Computed values

[r2SCAN meta-GGA] MgAg2F5 in No. 60: net magnetization = 0.10 T, spin polarization of the density of states at the Fermi level = -100 %
[r2SCAN meta-GGA] Ag4Zn in I4/mmm: L* = 97, a* value = -3, b* coordinate in CIELAB colour space = 7, colour coordinate C* (CIELAB) = 7
[r2SCAN meta-GGA] AlGa2Pd4Mg in No. 166: bare Drude plasma energy = 7.03 eV, lowest principal unscreened plasma frequency = 5.95 eV, position of the lowest plasmon resonance = 2.53 eV, above-plasmon transparency window width = 0.00 eV, −ε′/ε″ (633 nm) = 3.3, absorptance averaged over the solar spectrum in the opaque limit = 25 %
[r²SCAN+U shifted to the HSE06 gap] RuMnBaO6 in No. 149: calculated absorption onset relative to the band gap = 0.03 eV, photon energy hν at the 10 per micron onset of direct absorption = 1.36 eV, coefficient of direct absorption for 589 nm light = 11 per μm, ideal solar conversion efficiency of a 0.5 micron thick PV cell without phonon-assisted absorption = 28.8 %
[r2SCAN meta-GGA] Pd3Ba4Ge in No. 25: 44 component of the elastic stiffness tensor in Voigt notation = 13.2 GPa, 55 component of the elastic stiffness tensor in Voigt notation = 11.0 GPa, 66 component of the elastic stiffness tensor in Voigt notation = 8.1 GPa
[r2SCAN meta-GGA] Ga3ZnIr4La2 in No. 115: L* = 79, a* value = 0.00, b* coordinate in CIELAB colour space = -2, colour coordinate C* (CIELAB) = 2
[r2SCAN meta-GGA] Sn2CuIr in No. 164: formation energy = -0.15 eV per atom
[r2SCAN meta-GGA] SrAgCs2F6 in No. 139: V/N = 19.5 Å³ per atom